compound & space group & functional & result \\
\hline
Ta4NbB5 & Cmcm & PBE & density ρ 12.71 g/cm^3; decomposition energy (negative if stable) -2 meV atom⁻¹; cohesion energy 7.90 eV atom⁻¹; N(E$_F$) 0.23 per eV per atom \\
Na$_2$CaGe & #59 & r2SCAN & density ρ 2.49 g/cm^3; decomposition energy (negative if stable) 69 meV atom⁻¹; cohesion energy 2.34 eV atom⁻¹ \\
Nb$_7$B$_6$C$_3$ & #65 & PBE & density ρ 7.36 g/cm^3; decomposition energy (negative if stable) -11 meV atom⁻¹; cohesion energy 7.59 eV atom⁻¹; N(E$_F$) 0.21 per eV per atom \\
K$_4$GeV$_7$O$_{20}$ & #7 & r²SCAN+U & density ρ 3.24 g/cm^3; decomposition energy (negative if stable) 23 meV atom⁻¹ \\